First-principles data

At the r2SCAN+rVV10 level, In3ClF2 (P4/nmm) shows a density of 5.19 g/cm³, an energy above competing phases of 40 meV/atom and a cohesive energy of 3.40 eV/atom.
According to r2SCAN meta-GGA, Tl3W4O12 (Im-3m) has a density of 10.46 g/cm³, an energy above competing phases of 136 meV/atom, a cohesive energy of 5.67 eV/atom and a states at Fermi level of 0.19 per eV per atom.